First-principles data

| crystal | symmetry | system | method | remark | result |
|---|---|---|---|---|---|
| ErPdSb | F-43m | Co substituting for Pd, 1 in 8 | GGA-PBEsol | - | DOS within ~0.4 eV of E_F 1.921 states/eV per atom; spin polarisation of the electronic states near the Fermi level -83.56 %; M_tot per cell 23.09 Bohr magnetons; maximum spin magnetic moment on a single atom 2.640 Bohr magnetons |
| V₄Pd(010) surface | Fmmm | 8.5 Å film | r2SCAN+D3(BJ)-ATM | - | DOS within ~0.2 eV of E_F 1.103 states/eV per atom |
| NbWS₂Se₂ | Cm | S_Se× (site 1 of 4), 24-atom cell | vdW-DF3-opt1 | - | DOS within ~0.4 eV of E_F 0.458 states/eV per atom |
| tetragonal Ru2Si3 | P-4c2 | - | MACE-MPA-0 (machine-learned potential) | - | formation energy from the elements -0.59 eV atom⁻¹ |
| ordered AlP₀.₂₅As₀.₂₅Sb₀.₅(010) surface | Cm | 4.1 Å film | GGA-PBEsol | - | surface energy σ 0.59 J m⁻² |
| S4O15I2 | P1 | Se substituting for I (site 1 of 2), 25% Se | HSE06+D3(BJ) | doubtful: differences from other cells or methods may come from unequal k-meshes, smearings or other settings | maximum spin magnetic moment on a single atom 0.273 Bohr magnetons |
| Nb₆Mn₅Ru(001) surface | Immm | 12.9 Å film | GGA-PBEsol | - | calculated band gap 0.00 eV |
| InGa4Bi | P6/mmm | (11-20) surface, 11.8 Å film | HSE | doubtful: it includes the strain energy of another functional's geometry | surface energy σ 0.41 J m⁻² |